Calculated properties

compound  case  functional  remark  result
bare W(110)  reaction HfCl4 → HfCl3* + Cl* at a full inhibitor layer of (dimethylamino)dimethyl(3,3,3-trifluoropropyl)silane (bound by SiMe2(C2H4CF3)(NMe2) → SiC6H13NF3* + CH3*; 1.3 per nm²), less one molecule per cell,, 1.48 nm² cell  r²SCAN+rVV10  -  partial charge of the reacting W atom at the transition state from Bader analysis 0.12 e; partial charge of the reacting Hf atom at the transition state from Bader analysis 1.84 e; partial charge of the reacting Cl atom at the transition state from Bader analysis -0.66 e
bare Cu(111) surface  HfCl4 adsorbed on a full inhibitor layer of phenylphosphonic acid (bound by PhPO3H2 → PC6H6O3* + ½ H2; 4.7 per nm²), less one molecule per cell,, 1.48 nm² of surface per supercell  transition-state theory on optB88-vdW//r²SCAN+rVV10  not checked against measurements; it binds more strongly between the inhibitors; with estimated vibrations  Arrhenius parameter Ea of molecular desorption at 250 °C 0.61 eV; common logarithm of k_des in s⁻¹ for the molecularly adsorbed species leaving intact at 150 °C 9.1; common logarithm of k_des in s⁻¹ for the molecularly adsorbed species leaving intact at 250 °C 10.6; common logarithm of k_des in s⁻¹ for the molecularly adsorbed species leaving intact at 350 °C 11.5
amorphous SiO2 with 4.1 OH per nm²  reaction O-H* + CoCp(CO)2 → O-Co(CO)2* + CpH (CoCp(CO)2 = dicarbonyl(cyclopentadienyl)cobalt) at a full inhibitor layer of acetic acid (bound by AcOH + OH* → C2H3O2* + H2O; 3.4 per nm²), less one molecule per cell,, 1.45 nm² cell, gas at 10 Pa  transition-state theory on rev-vdW-DF2//r²SCAN+rVV10  not checked against measurements; one patch of a glass that a learned potential made; the slab has a lower form; with estimated vibrations  log10 k_fwd (k_fwd in s⁻¹, adsorbed reactant) at 250 °C -6.2
pristine amorphous Al2O3  reaction Ru(dmbd)(CO)3 → Ru(dmbd)(CO)2* + CO (Ru(dmbd)(CO)3 = tricarbonyl(2,3-dimethylbutadiene)ruthenium), surface cell area 1.11 nm², p = 10 Pa  transition-state theory on r²SCAN+rVV10  this method missed its lab check on sticking probabilities; one patch of a glass that a learned potential made  log10 of the net rate per site in s⁻¹ at 150 °C, for this reaction in the absence of competing ones -2.0; log10 of the net rate per site in s⁻¹ at 250 °C, for this reaction in the absence of competing ones -2.0; log10 of the net rate per site in s⁻¹ at 350 °C, for this reaction in the absence of competing ones -2.0; log10 of the net rate per site in s⁻¹ at 450 °C, for this reaction in the absence of competing ones -1.9
bare Ru(0001) surface  reaction Ru(tmm)(CO)3 → Ru(tmm)(CO)2* + CO* (Ru(tmm)(CO)3 = tricarbonyl(trimethylenemethane)ruthenium) at a full inhibitor layer of phenylphosphonic acid (bound by PhPO3H2 → PC6H6O3* + ½ H2; 1.9 per nm²), less one molecule per cell,, surface cell area 1.57 nm², p = 10 Pa  transition-state theory on r²SCAN+rVV10  not checked against measurements; from a constrained structure, not a true saddle; no saddle was found; with estimated vibrations  lg(rf / s⁻¹) per site, reverse reaction excluded, T = 250 °C 4.2
amorphous Si3N4 with 4.3 NH2 and 4.3 NH per nm²  bis(ethylcyclopentadienyl)ruthenium adsorbed on a full inhibitor layer of pinacolborane (bound by HBpin + H* → BC6H12O2* + H2; 1.7 per nm²), 1.16 nm² cell  transition-state theory on r²SCAN+rVV10  not checked against measurements; one patch of a glass that a learned potential made; the slab has a lower form; with estimated vibrations  Arrhenius parameter Ea of molecular desorption at 250 °C 0.63 eV; base-10 logarithm of the Arrhenius A factor for non-dissociative desorption in s⁻¹ at 250 °C 18.2; common logarithm of k_des in s⁻¹ for the molecularly adsorbed species leaving intact at 150 °C 10.7; common logarithm of k_des in s⁻¹ for the molecularly adsorbed species leaving intact at 250 °C 12.2
hydroxylated monoclinic HfO2(-111) surface with 2.3 terminal and 2.3 bridging OH groups per nm²  HfCl4 adsorbed on a full inhibitor layer of (dimethylamino)trimethylsilane (bound by SiMe3(NMe2) + H* → SiC3H9* + C2H7N; 3.1 per nm²), 1.31 nm² of surface per supercell  ωB97M-V//r²SCAN+rVV10  not checked against measurements  energy of molecular adsorption, with negative values meaning bound -0.40 eV
amorphous MoO3 with 4.1 OH/nm² (model of the native oxide on Mo)  HfCl4 adsorbed on a full inhibitor layer of bis(dimethylamino)dimethylsilane (bound by SiMe2(NMe2)2 + H* → SiC4H12N* + C2H7N; 2.0 per nm²), less one molecule per cell,, surface cell area 1.46 nm², p = 10 Pa  transition-state theory on HSE06-D3(BJ)//r²SCAN+rVV10  not checked against measurements; one patch of a glass that a learned potential made; with estimated vibrations  log10(θ) at adsorption-desorption equilibrium for the intact molecule, 250 °C, reactions ignored -2.3
bare TiN(100)  reaction RuO4 → RuO3* + O* at a full inhibitor layer of methanethiol (bound by MeSH → CH3S* + ½ H2; 6.2 per nm²), 1.78 nm² cell  optB88-vdW//r²SCAN+rVV10  not checked against measurements; from a constrained structure, not a true saddle; includes a rearrangement of the surface  transition-state level, with the zero of energy at the separated reactants -4.58 eV; TS energy on the inhibited surface relative to that on the uninhibited surface, each at its best site 1.48 eV
Si(100)-(2×1), with one OH and one H on each dimer, and every OH on the same side of the row  (cyclopentadienyl)tris(dimethylamido)hafnium adsorbed, 1.18 nm² cell  HSE06-D3(BJ)//r²SCAN+rVV10  not checked against measurements  energy of molecular adsorption, with negative values meaning bound -1.05 eV
bare Co(0001) surface  reaction C4H7O* + H2O → butanal + OH* at a full inhibitor layer of butanal (bound by butanal → C4H7O* + ½ H2; 6.1 per nm²), 1.47 nm² of surface per supercell  r²SCAN+rVV10  this method missed its lab check on layers' densities and losses  energy of the adsorbed products relative to the separated reactants 0.09 eV; E(separated products) − E(separated reactants), with the surface annealed 0.04 eV
bare Mo(110) surface  reaction MoO2Cl2 → MoO2Cl* + Cl* at a full inhibitor layer of CF3C2H4SH (bound by CF3C2H4SH → C3H4SF3* + ½ H2; 5.9 per nm²), less one molecule per cell,, surface cell area 1.54 nm², p = 10 Pa  transition-state theory on r²SCAN+rVV10  not checked against measurements; from a constrained structure, not a true saddle; the rate leaves out the wait in a deeper state, so may be far too fast; the reference layer relaxed to a lower form; the top may be a constrained point on the way into the layer; the top of the way in, as none of the reaction's own was located; with estimated vibrations  log10 of the net rate per site in s⁻¹ at 250 °C, for this reaction in the absence of competing ones -2.6; log10 of the net rate per site in s⁻¹ at 400 °C, for this reaction in the absence of competing ones -2.1; log10 of the net rate per site in s⁻¹ at 550 °C, for this reaction in the absence of competing ones -1.8
native oxide of Co metal (wurtzite CoO(0001) model, 5.7 bridging OH groups per nm²)  H2 adsorbed on a full inhibitor layer of bis(dimethylamino)dimethylsilane (bound by SiMe2(NMe2)2 + H* → SiC4H12N* + C2H7N; 2.8 per nm²), surface cell area 1.40 nm², p = 10 Pa  transition-state theory on rev-vdW-DF2//r²SCAN+rVV10  r2SCAN+rVV10 missed its lab check on layers' densities and losses; this method nearly closes the oxide's gap  log10(θ) at adsorption-desorption equilibrium for the intact molecule, 250 °C, reactions ignored -6.7
disordered RuO2/Ru(0001) with 3.8 OH nm⁻², a stand-in for ruthenium's native oxide  tetrakis(dimethylamido)hafnium adsorbed on a full inhibitor layer of pyridine (bound by pyridine → pyridine*; 1.9 per nm²), 1.57 nm² of surface per supercell  optB88-vdW//r²SCAN+rVV10  not checked against measurements; its electronic state is in doubt; one patch of a glass that a learned potential made; the reference layer relaxed to a lower form  energy of molecular adsorption, with negative values meaning bound -1.72 eV